First-principles data

At the HSE06 level, rhombohedral Yb(OH)$_{3}$ in R-3 shows a calculated direct band gap of 5.22 eV. According to r2SCAN+rVV10, FeTa2S6 in C2/m has a volumetric mass density of 5.85 g/cc. At the r²SCAN level, orthorhombic Ca$_{6}$PdIn$_{5}$ in Immm shows an absorptive part of the interband relative permittivity at 0.5 eV of 51, an absorptive part of the interband relative permittivity at 0.75 eV of 21, an absorptive part of the interband relative permittivity at 1 eV of 15, an absorptive part of the interband relative permittivity at 1.25 eV of 16, an absorptive part of the interband relative permittivity at 1.5 eV of 12 and an absorptive part of the interband relative permittivity at 2 eV of 8.9. At the r²SCAN level, orthorhombic MgPd$_{2}$P in Pnma shows an average interband ε₂ between 800 and 2500 nm of 27. At the r²SCAN level, monoclinic CaNi$_{9}$Si$_{3}$ in C2/m shows a reflectivity for light of wavelength 450 nm of 55 %, a reflectivity for light of wavelength 550 nm of 60 %, a reflectivity for light of wavelength 633 nm of 62 % and a reflectivity for light of wavelength 650 nm of 62 %. According to r2SCAN+rVV10, trigonal BaInPbH in P3m1 has an energy above the ground-state hull of 4 meV/atom, a cohesive energy of the solid of 3.13 eV/atom, a volumetric mass density of 7.07 g/cc and a formation enthalpy with spin-orbit coupling of -0.563 eV/atom. At the r²SCAN level, Y2MnPt3Si4 in P-4m2 shows a largest local spin moment inside an integration sphere of 3.46 μB. At the r²SCAN level, tetragonal Ca$_{2}$RhAu in P4/mmm shows an ε′(633 nm) of -11 and an ε″(633 nm) of 11. At the r²SCAN level, tetragonal Fr$_{2}$AgF$_{8}$ in I4/mmm shows an absolute local spin moment on Ag including SOC of 0.37 μB. According to r²SCAN, the 119Sn Mössbauer spectrum of La3RuPt2Sn3 in P-62m has a Sn IS vs. CaSnO$_{3}$ or SnO$_{2}$ of 1.79 mm/s, a Sn Mössbauer ΔE$_{Q}$ of 1.21 mm/s, a V$_{zz}$ at the Sn nucleus of -14.5 ×10²¹ V/m² and an EFG asymmetry parameter η at the Sn site of 0.23. At the r²SCAN level, thoreaulite (SnTa$_{2}$O$_{6}$) shows an electron effective mass m* of 2.30 m_e. According to r2SCAN+rVV10, monoclinic CaSn$_{5}$Te$_{6}$ in C2/m has an energy separation between the two highest valence bands of 0.14 eV. According to r²SCAN, CaY4Pt5 in P4/mmm has an yttrium 4d occupation number per atom of 2.1, an yttrium 4d band centre (filled states only, Fermi level at zero) of -3.14 eV, a platinum 5d occupation number per atom of 9.1 and a platinum 5d band centre (filled states only, Fermi level at zero) of -3.38 eV. According to r2SCAN+rVV10 shifted to the HSE06 gap, Ba3GeSe4 in Pmn21 has a RI at 589 nm (along a) of 2.70, a RI at 589 nm (along b) of 2.54 and a refractive index at 589 nm for light polarized along c of 2.54. According to r²SCAN, CaRh4Sb2 in P42/mnm has a volume per atom of 18.4 Å^3/atom. According to r2SCAN+U, trigonal GdFePoO$_{6}$ in P-31c has an electron mass m* in the basal (ab) plane of 0.84 m_e and an electron effective mass along c of 3.9 m_e.